shorted parallel-plate capacitor made of (0001)-oriented WZ Al0.75Y0.25N and (111)-oriented, carbon-terminated TaC electrodes, 8 cation planes thick, ordered alloy with zigzag chains of the rarer cation, rock-salt TaC strained to fit the film, abrupt single-domain model, at the interface that the polarization points away from by r2SCAN+rVV10 (remark: not checked against measurements; the electrode is strained by up to 6.2%) → interfacial Y–Ta contact density (Y in the film, Ta in the electrode) 8.1 per nm², d_min(Y_film–Ta_electrode) 3.33 Å, average Y(film)–Ta(electrode) contact distance 3.34 Å